Within SOGGA, NiPdCo4 (P3m1) (remark: doubtful: it includes the strain energy of another functional's geometry) is found to have a formation energy of 0.06 eV/atom.

BiInTi4N2 (P-6m2) was studied in HSE06 (remark: doubtful: it includes the strain energy of another functional's geometry), where its formation energy equals -1.01 eV/atom.

Within PBEsol, MgIn2P2 (P63/mmc) is found to have a formation energy of -0.29 eV/atom.

Within PBEsol, TaRuCoZn (F-43m) is found to have a formation energy of -0.30 eV/atom.

Within PBEsol, Zn6TiSc2 (P6/mmm) is found to have a formation energy of -0.31 eV/atom.

Within BEEF-vdW, Ir2Sc12TeSe3 (P-6) is found to have a formation energy of -0.88 eV/atom.

Sc5GeTe5 (C2/m) was studied in PBEsol, where its formation energy equals -1.19 eV/atom.

Within r2SCAN, Pb4SO7 (R3) is found to have a formation energy of -0.75 eV/atom. Experiment gives Pb4SO7 (phase not stated) a formation enthalpy of -388.8 kcal/mol (298 K).

Ga2In2Te3S3 (Cm) was studied in LDA, where its formation energy equals -0.43 eV/atom.

Within PBEsol, OsNaO3 (Pnma) is found to have a formation energy of -1.31 eV/atom.

Within LDA, Mg4SiGeO8 (P3m1) is found to have a formation energy of -2.89 eV/atom.

Within BLYP, Cu6Au2Ag7 (R3) (remark: doubtful: it includes the strain energy of another functional's geometry) is found to have a formation energy of 0.21 eV/atom.

Cd2OSe (I-42d) was studied in LDA (remark: doubtful: it includes the strain energy of another functional's geometry), where its formation energy equals -0.76 eV/atom.

Within HSE06, KAgReBr6 (P312) is found to have a formation energy of -0.84 eV/atom.

Within rMS-RPBEl, YbNi2Sn (Pm-3m) (remark: doubtful: it includes the strain energy of another functional's geometry) is found to have a formation energy of -0.24 eV/atom.

Within r2SCAN+rVV10, AlIn4As5 (I-4) is found to have a formation energy of -0.41 eV/atom.

AgBa2SbO6 (I4/m) was studied in vdW-DF-cx (remark: doubtful: it includes the strain energy of another functional's geometry), where its formation energy equals -1.83 eV/atom.

Y6BSe3S2 (C2/m) was studied in PBEsol, where its formation energy equals -1.78 eV/atom.

Within r2SCAN, Mg2Ge2P3Sb (C2) is found to have a formation energy of -0.30 eV/atom.

CrMnRuAs (F-43m) was studied in r2SCAN, where its formation energy equals 0.00 eV/atom.

V3NbO8 (Pm) was studied in r2SCAN, where its formation energy equals -2.65 eV/atom.

Ni8Co4Mn (C2/m) was studied in PBEsol, where its formation energy equals 0.01 eV/atom.

Within PET-OMat-S (machine-learned potential), Sr2Pd3P3 (Immm) is found to have a formation energy of -0.92 eV/atom.

Within HSE06, NbRb3Se3Te (Cmc21) is found to have a formation energy of -1.16 eV/atom.